Compound & Space group & Case & Method & Remark & Result \\
\hline
a-Si$_{3}$N$_{4}$ slab terminated by NH$_{2}$ (4.3 nm⁻²) and NH (4.3 nm⁻²) & - & RuO4 adsorbed on a full inhibitor layer of butylamine (bound by BuNH2 → C4H11N*; 1.7 per nm²), 1.16 nm² periodic slab model & HSE06-D3(BJ)//r²SCAN+rVV10 & not checked against measurements; one patch of a glass that a learned potential made; the adsorbed precursor is ionized, so this holds only at about one per cell; the slab has a lower form & molecular ΔE$_{ads}$ (negative for binding) -1.08 eV \\
La5Pb3As & P63/mcm & r2SCAN structure & r²SCAN + spin-orbit coupling + Boltzmann transport with a constant relaxation time & the same calculation in r2SCAN missed its lab check on Hall coefficients for a constant mean free path; its Fermi surface is small, so slight doping could change this greatly; the mean Hall coefficient's sign depends on the scattering that is assumed & low-field Hall coefficient R$_{0}$ for H ∥ a at T = 295 K -45.7 ×10⁻¹⁰ m³/C; R$_{H}$ (ordinary, B → 0, B ∥ c, T = 295 K, negative if electron-like) -591 ×10⁻¹⁰ m³/C; direction-averaged ordinary low-field Hall coefficient R$_{H}$ at 295 K (negative for electrons) -228 ×10⁻¹⁰ m³/C \\
chlorinated rutile TiO2(110), with 2.6 terminal Cl and 2.6 bridging Cl per nm² & - & etch step *TiCl + *O + HF(g) + HF(g) → *TiCl-F + *O-H + HF(g) (HF splitting its H-F bond over TiCl and O, with a second HF as the proton's relay), 1.15 nm² cell & rev-vdW-DF2//r²SCAN+rVV10 & not checked against measurements; includes the strain of a crowded layer; other bonds change too; sensitive to the slab's thickness; the product isn't quite the equation's & reaction energy ΔE = E(separated products) − E(separated reactants) -1.04 eV; reaction energy before product desorption, relative to the separated reactants -1.63 eV; desorption energy of the gaseous reaction product 0.59 eV \\
clean Ru(0001) & - & reaction C4H7O* + H2O → butanal + OH* at a full inhibitor layer of butanal (bound by butanal → C4H7O* + ½ H2; 3.8 per nm²), 1.57 nm² periodic slab model & r²SCAN+rVV10 & - & H–C separation at the saddle point for the bond that forms 1.35 Å; d$_{TS}$(O–H) of the bond cleaved in the reaction 1.37 Å; smallest of the 3 scissile carbon–ruthenium bond distances at the transition state 2.16 Å; longest of the 3 scissile C–Ru bond lengths in the TS geometry 3.69 Å; O-Ru interatomic distance at the TS geometry (shorter of two bonds broken in the reaction) 2.03 Å; oxygen–ruthenium distance in the transition state for the longer of the two such bonds broken in the reaction 3.32 Å \\
splitting of surface-bound MoO(OH)Cl$_{2}$ into surface-bound Mo(OH)Cl$_{2}$ and one oxygen adatom on the (001) face of beta-Mo$_{2}$N terminated by molybdenum and nitrogen & - & - & harmonic transition-state theory on r²SCAN+rVV10//rev-vdW-DF2 & the same calculation in rev-vdW-DF2 missed its lab check on barriers; the program warned about an electronic state & log10 k$_{fwd}$ (s⁻¹) at 200 °C -4.7; log10 k$_{fwd}$ (s⁻¹) at 300 °C -1.5; log10 k$_{fwd}$ (s⁻¹) at 400 °C 0.8; common logarithm of the rate constant of the back reaction in s⁻¹ per site, at 300 °C and unit coverages 7.3 \\
clean Mo(110) & - & reaction [C4H9S]* + TaCl5 → Cl* + [C4H9S]TaCl4* at a full inhibitor layer of butanethiol (bound by BuSH → C4H9S* + ½ H2; 5.9 per nm²), less one molecule per cell,, 1.54 nm² periodic slab model & optB88-vdW//r²SCAN+rVV10 & not checked against measurements; other bonds change too & adsorbed-product state energy with respect to the isolated reactants -1.75 eV \\
baddeleyite-type hafnium oxide & - & Hf vacancy, total spin moment of 1 μB in the -1 charge state and 0 μB in the -2 charge state, with a metastable structure in the -1 charge state & r2SCAN & one charge is never the lowest (negative U); the host also self-traps holes; from an extrapolated curve; such barriers missed their lab check, and real ones can be far lower & classical hole trapping barrier from configuration-coordinate potential energy curves, defect charge -2 before capture 0.00 eV; E$_{b}$ (Marcus), hole capture, q = -2 0.00 eV \\
aqueous conversion of [Ru(C3H6NO2)(H2O)4]²⁺ (octahedral, doublet, ligand bound by 1 amine N and 1 carboxyl O) to [Ru(C3H7NO2)(OH)(H2O)3]²⁺ (octahedral, doublet, ligand bound by 1 amine N and 1 carboxyl O, protonated at carboxyl O) & - & balanced by liquid water; ligand, in any protonation state: β-alaninate & LC-ωPBE-D3(BJ)/SMD//B3LYP-D4 with no outer waters & not checked against measurements & ΔG° at 25 °C 10.0 kJ mol⁻¹ \\
iridium & Fm$\bar{3}$m, #225 & off-center B on the Ir site & RPBE + defect scattering theory & - & dρ_0/dc (c → 0) 4.55 μΩ cm per at.% \\
the gas-phase dissociative electron attachment e⁻ + SiH(NSi2H6) → Si(NSi2H6)⁻ + H & - & - & CCSD(T)//ωB97X-D3(BJ) & not checked against measurements & thermodynamic threshold energy at 0 K 2.29 eV \\
organosilicate glass (SiCOH) with CH2 as a quarter of its bridges (modelled as Si32C16O48H32) & - & one H2 molecule, at one cell's bottleneck, in a ring of 8 Si, 2 C and 6 O atoms, centred 1.54 Å from the nearest atom of the undisturbed glass, closest contact H to H 2.17 Å & rev-vdW-DF2 on r²SCAN+rVV10 geometries & not checked against measurements; the glass is a bond-switching model; the top is approximate, as no saddle converged & activation energy for permeation, from the gas phase to the top of the easiest path through the glass 0.30 eV; diffusion barrier (highest point on the lowest-barrier path through the glass, relative to the lowest-energy site) 0.44 eV \\
reaction cyclo[CH2CH2CH2CHCHCH]* → chd* + H* on Si-terminated C49-TiSi2(021) (axes a < c < b) & - & chd: 1,3-cyclohexadiene & harmonic transition-state theory on r²SCAN+rVV10//rev-vdW-DF2 & the same calculation in rev-vdW-DF2 missed its lab check on barriers; the surface itself rearranges & log10 k$_{fwd}$ (s⁻¹) at 200 °C 2.2; log10 k$_{fwd}$ (s⁻¹) at 300 °C 4.3; log10 k$_{fwd}$ (s⁻¹) at 400 °C 5.9 \\
amorphous InGaZnO4 with 6.9 OH per nm² & - & surface Ga atom (bonded to 4 O; 4.7 Å below the adsorbate-free surface's top heavy atom) beside intact adsorbed TaCl5, coverage 0.86 per nm² & HSE06 ΔSCF on r²SCAN+rVV10 geometries & its lab check passed, but had no case like this; one small patch, and a learned potential made the glass; the surface is metastable, as it has a lower form; its calibration, in a metal, may not carry over; at best metastable, as a reacted form is lower; a bond of the surface opens & Ga 2p3/2 core-level binding energy (CLBE, from the surface's pre-adsorption vacuum level, aligned to one measured peak) 1121.71 eV \\
the gas-phase dissociative electron attachment e⁻ + ZrCl3(NMe2) → ZrCl3⁻ + NMe2 & - & - & ωB97M-V//ωB97X-D3(BJ) & not checked against measurements; a ground state's spin is unsure & thermodynamic threshold energy at 0 K 2.40 eV \\
Sr$_{4}$Bi$_{3}$ & I$\bar{4}$3d, #220 & r2SCAN-optimized geometry & PBEsol + Boltzmann transport with a constant relaxation time & the same calculation in r2SCAN missed its lab check on Hall coefficients for a constant mean free path; without dispersion, so weakly bound layers or chains may lie too far apart & weak-field ordinary Hall coefficient at 295 K 40.7 ×10⁻¹⁰ m³/C \\
beta-gallium oxide & - & complex of C incorporated on the O sublattice and a H interstitial, charge 0, spin 1/2, on the O site with 3 Ga at a mean 1.91 Å, about Cs symmetry, nucleus: H with 1 C at 1.08 Å, part of the defect, 1.08 Å from the atom with the most spin & DD-PBE0 on HSE06 geometries & this charge is never the stable one & isotropic hyperfine constant a of the ¹H nucleus -41.9 MHz; axial component b of the ¹H hyperfine tensor (with A∥ = a + 2b) -15.5 MHz; net spin within the atom's Voronoi cell 0.051 electrons \\